DFT results

| Compound | Symmetry | Functional | Remark | Semi-local surface gap normalised to the bulk value, Eg,surf/Eg,bulk [%] |
|---|---|---|---|---|
| La2MgGeO6 | R-3 | derived from a search for surface states (r2SCAN) | may differ on a face or cut of like energy | 78 |